DFT results

Compound; Symmetry; Theory; Result
As1 Ni4 Y1; Cmmm; r²SCAN; "number of electrons in occupied 4d states per Y atom 2.3; band center ε_4d − EF of occupied Y states -2.92 eV; number of electrons in occupied 3d states per Ni atom 8.9; band center ε_3d − EF of occupied Ni states -1.99 eV; number of electrons in occupied 4s states per As atom 1.6; band center ε_4s − EF of occupied As states -12.80 eV"
Mn1 O3 Zn1; Pnma; r²SCAN+U; "number of electrons in occupied 3d states per Zn atom 9.9; occupied Zn 3d band center relative to the valence band maximum -4.40 eV; number of electrons in occupied 3d states per Mn atom 4.8; occupied Mn 3d band center relative to the valence band maximum -4.04 eV; number of electrons in occupied 2p states per O atom 5.1; occupied O 2p band center relative to the valence band maximum -2.96 eV"
Cu1 Gd1 Si2; Cmcm; r²SCAN; "number of electrons in occupied 5d states per Gd atom 2.4; band center ε_5d − EF of occupied Gd states -3.14 eV; number of electrons in occupied 4f states per Gd atom 7.1; band center ε_4f − EF of occupied Gd states -5.45 eV; number of electrons in occupied 3d states per Cu atom 9.7; band center ε_3d − EF of occupied Cu states -4.13 eV"
Cu1 La1 Ru1 Y1; F-43m; r²SCAN; "number of electrons in occupied 4d states per Ru atom 7.5; band center ε_4d − EF of occupied Ru states -1.72 eV; number of electrons in occupied 3d states per Cu atom 9.7; band center ε_3d − EF of occupied Cu states -3.23 eV"
O6 Sb1 Sn1 V1; P42nm; r²SCAN+U; "number of electrons in occupied 5s states per Sn atom 0.6; occupied Sn 5s band center relative to the valence band maximum -8.18 eV; number of electrons in occupied 5p states per Sn atom 0.9; occupied Sn 5p band center relative to the valence band maximum -5.73 eV; number of electrons in occupied 3d states per V atom 3.0; occupied V 3d band center relative to the valence band maximum -2.22 eV"
Ba2Cu2Ga; Immm; r²SCAN; "number of electrons in occupied 4p states per Ga atom 3.2; band center ε_4p − EF of occupied Ga states -1.96 eV"
Ir1 La1 P1 Rh1 Sn1; P4/nmm; r²SCAN; "number of electrons in occupied 5d states per Ir atom 7.8; band center ε_5d − EF of occupied Ir states -3.65 eV; number of electrons in occupied 5s states per Sn atom 1.3; band center ε_5s − EF of occupied Sn states -8.00 eV; number of electrons in occupied 5p states per Sn atom 2.7; band center ε_5p − EF of occupied Sn states -3.67 eV"
Cl12 Cs5 V2; P-1; r²SCAN+U+rVV10; "number of electrons in occupied 5p states per Cs atom 6.0; band center ε_5p − EF of occupied Cs states -6.88 eV; number of electrons in occupied 3d states per V atom 3.4; band center ε_3d − EF of occupied V states -2.61 eV; number of electrons in occupied 3p states per Cl atom 5.6; band center ε_3p − EF of occupied Cl states -2.23 eV"
As4 Ni3 Rh1 Sr2; P-4m2; r²SCAN; "number of electrons in occupied 3d states per Ni atom 8.9; band center ε_3d − EF of occupied Ni states -2.10 eV; number of electrons in occupied 4d states per Rh atom 8.5; band center ε_4d − EF of occupied Rh states -2.75 eV; number of electrons in occupied 4s states per As atom 1.7; band center ε_4s − EF of occupied As states -11.56 eV"
F6 Li1 Na1 Ru1; C2/c; r²SCAN; "number of electrons in occupied 4d states per Ru atom 5.6; occupied Ru 4d band center relative to the valence band maximum -4.09 eV; number of electrons in occupied 2p states per F atom 5.6; occupied F 2p band center relative to the valence band maximum -4.82 eV"
HgSe2·2NH3; P-1; r²SCAN+rVV10; "number of electrons in occupied 5d states per Hg atom 9.9; occupied Hg 5d band center relative to the valence band maximum -6.82 eV; number of electrons in occupied 2p states per N atom 4.4; occupied N 2p band center relative to the valence band maximum -5.87 eV; number of electrons in occupied 1s states per H atom 0.5; occupied H 1s band center relative to the valence band maximum -7.64 eV"
Ag1 Al1 Sn2 Sr1; I-4m2; r²SCAN; "number of electrons in occupied 4d states per Ag atom 9.8; band center ε_4d − EF of occupied Ag states -5.45 eV; number of electrons in occupied 3p states per Al atom 2.2; band center ε_3p − EF of occupied Al states -4.15 eV; number of electrons in occupied 5s states per Sn atom 1.4; band center ε_5s − EF of occupied Sn states -8.19 eV"
Cd1 Cl2 Cu2 O8 Te3; P2/c; r²SCAN+U+rVV10; "number of electrons in occupied 3d states per Cu atom 9.2; occupied Cu 3d band center relative to the valence band maximum -3.24 eV; number of electrons in occupied 4d states per Cd atom 10; occupied Cd 4d band center relative to the valence band maximum -6.71 eV; number of electrons in occupied 5s states per Te atom 1.4; occupied Te 5s band center relative to the valence band maximum -8.37 eV"
antiperovskite Sc3InB; -; r²SCAN; "number of electrons in occupied 3d states per Sc atom 1.7; band center ε_3d − EF of occupied Sc states -1.15 eV; number of electrons in occupied 5s states per In atom 1.3; band center ε_5s − EF of occupied In states -5.07 eV; number of electrons in occupied 5p states per In atom 2.9; band center ε_5p − EF of occupied In states -1.04 eV"
Hf4SnGe; P4/mcc; r²SCAN; "number of electrons in occupied 4s states per Ge atom 1.3; band center ε_4s − EF of occupied Ge states -9.23 eV; number of electrons in occupied 4p states per Ge atom 3.0; band center ε_4p − EF of occupied Ge states -3.35 eV"
Au4 Th3; R-3; r²SCAN; "number of electrons in occupied 6d states per Th atom 3.0; band center ε_6d − EF of occupied Th states -2.66 eV; number of electrons in occupied 5f states per Th atom 0.5; band center ε_5f − EF of occupied Th states -2.32 eV; number of electrons in occupied 5d states per Au atom 9.4; band center ε_5d − EF of occupied Au states -5.29 eV"
Al3 B4 O12 Tm1; R32; r²SCAN; "number of electrons in occupied 5d states per Tm atom 1.1; occupied Tm 5d band center relative to the valence band maximum -3.18 eV; number of electrons in occupied 3p states per Al atom 0.7; occupied Al 3p band center relative to the valence band maximum -4.45 eV; number of electrons in occupied 2p states per B atom 1.0; occupied B 2p band center relative to the valence band maximum -4.72 eV"
F8 In2 Sr1 Ti1; P2/m; r²SCAN+U+rVV10; "number of electrons in occupied 2p states per F atom 5.6; occupied F 2p band center relative to the valence band maximum -5.08 eV"
C13H7ClF3NO2S; P-1; r²SCAN+rVV10; "number of electrons in occupied 2p states per C atom 2.7; occupied C 2p band center relative to the valence band maximum -4.99 eV; number of electrons in occupied 1s states per H atom 0.7; occupied H 1s band center relative to the valence band maximum -5.77 eV; number of electrons in occupied 2p states per O atom 4.4; occupied O 2p band center relative to the valence band maximum -3.64 eV"
Nb12 Rh1 Sn3; Pmmm; r²SCAN; "number of electrons in occupied 4d states per Nb atom 4.3; band center ε_4d − EF of occupied Nb states -1.99 eV; number of electrons in occupied 4d states per Rh atom 8.1; band center ε_4d − EF of occupied Rh states -3.20 eV; number of electrons in occupied 5s states per Sn atom 1.2; band center ε_5s − EF of occupied Sn states -8.50 eV"
Na4 O5 Te1; P-1; r²SCAN; "number of electrons in occupied 5s states per Te atom 0.7; occupied Te 5s band center relative to the valence band maximum -8.76 eV; number of electrons in occupied 5p states per Te atom 1.3; occupied Te 5p band center relative to the valence band maximum -4.63 eV; number of electrons in occupied 2p states per O atom 5.2; occupied O 2p band center relative to the valence band maximum -1.66 eV"
Ag1 Au7 Ga2 Sb2; I4/mmm; r²SCAN; "number of electrons in occupied 4p states per Ga atom 2.0; band center ε_4p − EF of occupied Ga states -3.45 eV; number of electrons in occupied 5s states per Sb atom 1.9; band center ε_5s − EF of occupied Sb states -9.20 eV; number of electrons in occupied 5p states per Sb atom 3.3; band center ε_5p − EF of occupied Sb states -3.37 eV"
Co2 Fe1 Mn3 O24 P6; P1; r²SCAN+U; "number of electrons in occupied 3p states per P atom 1.0; occupied P 3p band center relative to the valence band maximum -6.07 eV; number of electrons in occupied 2p states per O atom 5.1; occupied O 2p band center relative to the valence band maximum -3.90 eV"
Cs3 O8 Rb1 Re2; C2/m; r²SCAN; "number of electrons in occupied 5p states per Cs atom 5.9; occupied Cs 5p band center relative to the valence band maximum -9.56 eV; number of electrons in occupied 4p states per Rb atom 5.9; occupied Rb 4p band center relative to the valence band maximum -11.81 eV; number of electrons in occupied 5d states per Re atom 4.2; occupied Re 5d band center relative to the valence band maximum -6.72 eV"
Ag1 S6 Ta3; P63/mcm; r²SCAN; "number of electrons in occupied 4d states per Ag atom 9.8; band center ε_4d − EF of occupied Ag states -3.75 eV; number of electrons in occupied 5d states per Ta atom 3.9; number of electrons in occupied 3p states per S atom 4.5; band center ε_3p − EF of occupied S states -3.74 eV"
F8 K3 Li2 Zn1; C2/m; r²SCAN; "number of electrons in occupied 3p states per K atom 6.0; occupied K 3p band center relative to the valence band maximum -10.46 eV; number of electrons in occupied 3d states per Zn atom 10; occupied Zn 3d band center relative to the valence band maximum -2.47 eV; number of electrons in occupied 2p states per F atom 5.7; occupied F 2p band center relative to the valence band maximum -2.06 eV"
Pd7Al2Si2; Imm2; r²SCAN; "number of electrons in occupied 4d states per Pd atom 9.3; band center ε_4d − EF of occupied Pd states -3.72 eV; number of electrons in occupied 3p states per Al atom 2.1; band center ε_3p − EF of occupied Al states -3.84 eV; number of electrons in occupied 3p states per Si atom 2.7; band center ε_3p − EF of occupied Si states -4.45 eV"
Ce1 Cs2 S6 Sc2; C2/m; r²SCAN+rVV10; "number of electrons in occupied 5p states per Cs atom 6.0; occupied Cs 5p band center relative to the valence band maximum -7.78 eV; number of electrons in occupied 5d states per Ce atom 2.2; number of electrons in occupied 4f states per Ce atom 1.0; occupied Ce 4f band center relative to the valence band maximum -0.58 eV; number of electrons in occupied 3d states per Sc atom 1.6"
Hf2GeAs; R-3m; r²SCAN; "number of electrons in occupied 5d states per Hf atom 3.0; band center ε_5d − EF of occupied Hf states -3.46 eV; number of electrons in occupied 4s states per Ge atom 1.3; band center ε_4s − EF of occupied Ge states -9.48 eV; number of electrons in occupied 4p states per Ge atom 3.1; band center ε_4p − EF of occupied Ge states -3.15 eV"
C10H14O3Se; P-1; r²SCAN+rVV10; "number of electrons in occupied 4p states per Se atom 4.1; occupied Se 4p band center relative to the valence band maximum -1.57 eV"
Sr2MnMoO6; P21/c; r²SCAN+U; "number of electrons in occupied 3d states per Mn atom 5.1; occupied Mn 3d band center relative to the valence band maximum -2.46 eV; number of electrons in occupied 4d states per Mo atom 3.3; occupied Mo 4d band center relative to the valence band maximum -5.56 eV; number of electrons in occupied 2p states per O atom 5.1; occupied O 2p band center relative to the valence band maximum -3.52 eV"
Fr2V3O8; P4bm; r²SCAN+U; "number of electrons in occupied 3d states per V atom 3.0; occupied V 3d band center relative to the valence band maximum -4.46 eV; number of electrons in occupied 2p states per O atom 4.8; occupied O 2p band center relative to the valence band maximum -3.78 eV"